| Formula | Space group | System | Theory | Remark | Result |
|---|---|---|---|---|---|
| cubic ReO₃ | Pm3̄m, No. 221 | - | r2SCAN | - | density of states within about 0.4 eV of the Fermi energy 0.211 states/eV per atom |
| In2GeSTe2 | P3m1 | - | TASK | - | density of states within about 0.4 eV of the Fermi energy 0.217 states/eV per atom |
| Ni₅AsTe₂ | Fmmm, No. 69 | - | rev-vdW-DF2 | - | density of states within about 0.4 eV of the Fermi energy 0.768 states/eV per atom |
| La₃Pd₅Si | C2/m, No. 12 | substitutional Ag on the Pd site (12-fold site), 1 in every 20 substituted | HSE06 | - | density of states within about 0.4 eV of the Fermi energy 0.394 states/eV per atom |
| OsRuAl₄ | Pmc2₁, No. 26 | - | r2SCAN+rVV10 | - | density of states within about 0.4 eV of the Fermi energy 0.363 states/eV per atom |
| LaIrIn₄ | Pmma, No. 51 | - | HSE06 | doubtful: the average over energy may be far from the value at the Fermi level itself, and can even change the other way | density of states within about 0.4 eV of the Fermi energy 0.333 states/eV per atom |
| SrMg₆Ga₂ | P4/mmm, No. 123 | substitutional Al on the Mg site (site 1 of 3), 1 in every 24 substituted | vdW-DF-cx | - | density of states within about 0.4 eV of the Fermi energy 0.391 states/eV per atom |
| fluorite-type PtAl₂ | Fm3̄m, No. 225 | substitutional Li on the Al site, 1 in every 16 substituted | PBEsol | - | density of states within about 0.4 eV of the Fermi energy 0.394 states/eV per atom |
| Zr₆FeBi₂ | P31m, No. 157 | - | BEEF-vdW | - | density of states within about 0.4 eV of the Fermi energy 1.018 states/eV per atom |
| La₆BiAs₃Te₂ | P1̄, No. 2 | neutral As vacancy defect (site 1 of 2), 36 atoms per supercell | HSE06 | - | density of states within about 0.4 eV of the Fermi energy 0.350 states/eV per atom |
| IrAl₃ | P6₃/mmc, No. 194 | substitutional Ga on the Al site (11-fold site), 1.85% Ga doping | HSE06 | - | density of states within about 0.4 eV of the Fermi energy 0.172 states/eV per atom |
| TiRuFeAl | F-43m | Cu substituting for Ru, 1 in 8 | PBEsol | - | density of states within about 0.4 eV of the Fermi energy 0.880 states/eV per atom; spin polarization near EF -29.21 %; net magnetic moment of the simulation cell (spin only) 3.718 μ_B; maximum local spin moment 0.547 μ_B |